First-principles data

DFT (PBE) predicts that ZnAl (R-3m) (on the lattice of CdAl) has a lowest optical phonon at the zone centre (negative if imaginary) of 33.71 cm⁻¹.
MACE-MPA-0 (machine-learned potential) gives Ge5 Pb1 Sn4 (R3m) a lowest optical phonon at the zone centre (negative if imaginary) of 20.61 cm⁻¹.
PET-OMat-S (machine-learned potential) gives Ni2 Pd1 (P3̄m1) a lowest optical phonon at the zone centre (negative if imaginary) of 96.18 cm⁻¹.
rSCAN gives 2H-aluminum nitride ((112̄0)-plane biaxial strain: +2.4%) a lowest optical phonon at the zone centre (negative if imaginary) of 243.4 cm⁻¹.
DFT (PBEsol) predicts that an ultrathin sheet of Hg1 Pb1 Se2 (biaxial in-plane strain ε = -0.75%) has a lowest optical phonon at the zone centre (negative if imaginary) of 11.18 cm⁻¹.
MACE-MPA-0 (machine-learned potential) predicts that Cd4 S3 Te5 Zn4 (P3m1) has a lowest optical phonon at the zone centre (negative if imaginary) of 16.62 cm⁻¹.
DFT (PBE) predicts that As3 Ga1 In2 (Imm2) has a lowest optical phonon at the zone centre (negative if imaginary) of 51.95 cm⁻¹.
MACE-MPA-0 (machine-learned potential) predicts that Ge1 Si1 (I4̄m2) (+3% strain applied along the [110] axis) has a lowest optical phonon at the zone centre (negative if imaginary) of 93.00 cm⁻¹.